DFT results

1. In-Ga-Zn oxide (amorphous, 1:3:6 metal atomic ratio), O atom (bonded to 1 In, 1 Ga and 1 Zn; 3.36 Å from the defect) at an O vacancy holding one H (charge -1; as H on metal; the missing O was bonded to 1 In, 2 Ga and 1 Zn; nearest metals Ga at 1.7 Å, Ga at 1.7 Å, Zn at 1.9 Å, In at 2.6 Å and Ga at 3.2 Å): r²SCAN (remark: not checked against measurements; a learned potential made the glass; metals trap two of the electrons, and in HSE06 such forms are almost never as stable as charge +1; without the cell's charged background, about 0.2 eV higher per unit of positive charge; with the core hole its sign may differ) initial-state contribution to the O 1s binding energy shift from the average over O atoms in the defect-free film -0.55 eV, initial-state contribution to the O 1s binding energy shift, referenced to the same atom with no defect present -0.26 eV
2. titanium monosilicide [Pnma], C at a vacancy trap on the Si sublattice, C next to 7 Ti and 2 Si: r²SCAN C LVM energy (lowest of 3 modes, fixed host) 27 meV, second-lowest of the three local vibrational mode energies of C (host atoms fixed) 29 meV, highest of the three localised-mode energies of carbon (frozen host) 41 meV
3. pristine Pd(111) surface, etch step CH3Cl(g) → CH3 (on 1 Pd) + Cl (on 3 Pd) (CH3Cl breaking its C-Cl bond), 1.05 nm² cell: transition-state theory on r²SCAN+rVV10 (remark: not checked against measurements; r2SCAN+rVV10's magnetism here may be an artefact) log10 of the rate in s⁻¹ at which a free site reacts over the barrier with the gas at 1 Torr, 250 °C 2.7, log10 of the rate in s⁻¹ at which a free site reacts over the barrier with the gas at 1 Torr, 600 °C 3.4, base-10 logarithm of the forward rate constant in s⁻¹ at 25 °C, with the adsorbed state as the initial state 1.3, base-10 logarithm of the forward rate constant in s⁻¹ at 250 °C, with the adsorbed state as the initial state 6.5, base-10 logarithm of the forward rate constant in s⁻¹ at 600 °C, with the adsorbed state as the initial state 9.4
4. one Na atom on a freestanding ML h-BN membrane with a tetra-vacancy (N site and its three nearest-neighbour sites empty): r²SCAN+rVV10 (remark: not checked against measurements; leaving the opening costs more) through-sheet diffusion barrier from where the atom lands 0.01 eV, trans-sheet penetration energy barrier measured from the deepest adsorption or binding site 0.17 eV
5. aqueous [MnF(OH)(H2O)4]⁺ ion, octahedral, quintet: ωB97M-V/SMD//B3LYP-D4 with no outer waters IAO charge on Mn 1.72 e, F ligand charge (IAO) -0.69 e, IAO charge per coordinated H2O (avg.) 0.12 e, net charge of the coordinated OH group in the intrinsic atomic orbital basis -0.52 e, IAO charge on the most positive H 0.440 e, spin population at the Mn center 3.84
6. Mg-doped wurtzite ZnO with Mg on 16.7% of cation sites, (0001) film at -3% biaxial strain, one quasi-random Zn40Mg8O48 cell: LDA (remark: not checked against measurements) static dielectric constant perpendicular to c at fixed strain 8.05, εzz (static, z ∥ c) at constant strain 8.55
7. gaseous InH3(C2H4), name: (ethylene)trihydridoindium: ωB97M-V without VV10//ωB97X-D3(BJ) (remark: not checked against measurements) mean static electronic polarizability volume α′ 10.3 Å^3
8. a-InGaZnO4 (low density, 5.24 g/cc), O atom (neighbours Ga at 1.77 Å (which has 4 O), Zn at 1.96 Å (4 O), Zn at 1.99 Å (4 O); 3.01 Å from the defect) at an O vacancy holding one H (charge -1; as H on metal; the missing O was bonded to 2 Ga and 1 Zn; nearest metals Ga at 1.8 Å, Zn at 2.0 Å, Ga at 2.8 Å, Zn at 3.1 Å and Zn at 3.6 Å): LAK on r²SCAN geometries (remark: such values missed their lab check; a learned potential made the glass; it may ionize in a larger cell; metals trap two of the electrons, and in HSE06 such forms are almost never as stable as charge +1) ¹⁷O quadrupolar coupling constant C_Q -4.43 MHz, asymmetry ηQ of the quadrupole coupling tensor 0.89